Simulation summary

Compound & Space group & Method & Remark & Result \\
\hline
GaPuF6 & R-3m & r²SCAN shifted to the HSE06 gap & - & n(0) 1.41; electronic dielectric constant 1.98; real part of the complex refractive index at 589 nm 1.41; birefringence Δn at long wavelengths 0.010; 589 nm birefringence 0.011; Abbe number 72 \\
ZnMn2O8 & P-3 & r²SCAN+rVV10 shifted to the HSE06 gap & - & n(0) 2.39; electronic dielectric constant 5.73; real part of the complex refractive index at 589 nm 2.65; birefringence Δn at long wavelengths 0.058; 589 nm birefringence 0.057; Abbe number 5.6 \\
Ba$_{2}$PmSbO$_{6}$ & Fm$\bar{3}$m & r²SCAN shifted to the HSE06 gap & 4f levels left out & n(0) 1.94; electronic dielectric constant 3.77; real part of the complex refractive index at 589 nm 1.97; Abbe number 43; direct-transition absorption onset at α = 1 × 10⁴ cm⁻¹ 6.28 eV; computed E$_{onset}$ − E$_{g}$ 0.56 eV \\
Cu$_{7}$P$_{12}$S$_{9}$Cl$_{7}$ & P6$_{3}$mc & r²SCAN shifted to the HSE06 gap & - & n(0) 2.43; electronic dielectric constant 5.91; real part of the complex refractive index at 589 nm 2.60; birefringence Δn at long wavelengths 0.190; 589 nm birefringence 0.263; Abbe number 10 \\
C$_{10}$H$_{8}$ClN$_{3}$O$_{4}$ & P$\bar{1}$ & r²SCAN+rVV10 shifted to the HSE06 gap & - & n(0) 1.90; electronic dielectric constant 3.60; real part of the complex refractive index at 589 nm 2.07; birefringence Δn at long wavelengths 0.665; 589 nm birefringence 0.988; direct-transition absorption onset at α = 1 × 10⁴ cm⁻¹ 2.70 eV \\
NaMnVO4 & Pnma & r²SCAN+U shifted to the HSE06 gap & - & n(0) 2.04; electronic dielectric constant 4.15; real part of the complex refractive index at 589 nm 2.12; birefringence Δn at long wavelengths 0.057; 589 nm birefringence 0.067; Abbe number 15 \\
Au2S & Pn-3m & r²SCAN shifted to the HSE06 gap+SOC & - & n(0) 2.65; electronic dielectric constant 7.02; real part of the complex refractive index at 589 nm 2.88; direct-transition absorption onset at α = 1 × 10⁴ cm⁻¹ 2.51 eV; computed E$_{onset}$ − E$_{g}$ 0.06 eV; direct-transition absorption onset at α = 10 × 10⁴ cm⁻¹ 3.30 eV \\
LiBaTiF$_{6}$ & C2/c & r²SCAN+U shifted to the HSE06 gap & - & n(0) 1.47; electronic dielectric constant 2.16; real part of the complex refractive index at 589 nm 1.48; birefringence Δn at long wavelengths 0.012; 589 nm birefringence 0.012; Abbe number 76 \\